Computed values

Formula & System & Theory & Remark & O 1s XPS binding energy shift vs. the mean over O atoms in the defect-free film [eV] \\
\hline
amorphous phase of InGaZnO$_4$ (270 K/ps quench) & O atom (of a hydroxyl; neighbours Ga at 1.89 Å (which has 5 O), In at 2.27 Å (6 O), Ga at 2.31 Å (5 O); H at 1.002 Å; 1.0 Å from the defect) at interstitial H (charge +1; as a hydroxyl; nearest metals Ga at 2.5 Å, Ga at 2.6 Å, Ga at 2.7 Å, In at 2.8 Å and Zn at 2.8 Å) & r²SCAN ΔSCF & a learned potential made the glass; without the cell's charged background, about 0.2 eV higher per unit of positive charge & 1.25 \\